Calculated properties

## Gd$_2$Sc$_2$Ge$_2$O (space group I4/mmm, No. 139)
DFT-r2SCAN results
site moments (Gd): 7.20 μB
site moments (Sc): 0.10 μB
site moments (Ge): -0.10 μB

## Ho$_3$(SeO$_3$)$_4$F (space group P6$_3$mc, No. 186)
DFT-r2SCAN results
shear modulus: 34.2 GPa
Young's modulus: 86.0 GPa
Poisson ratio: 0.26
density: 5.47 g/cm³
hydrostatic bulk modulus: 58.6 GPa
universal anisotropy index: 0.02

## CsNa$_2$TiCl$_6$ (space group P1, No. 1)
r2SCAN+U+rVV10 results
hole mass (at 4° from [10−1]): 8.0 m_e
hole mass (at 26° from [101]): 14 m_e
hole mass (at 20° from b): 35 m_e

## TaC$_2$H$_6$TeCl$_5$ (space group Cmc2$_1$, No. 36)
r2SCAN+rVV10 results
nearest neighbours (C–H): 1.09 Å
nearest neighbours (C–Te): 2.13 Å
nearest neighbours (Ta–Cl): 2.31 Å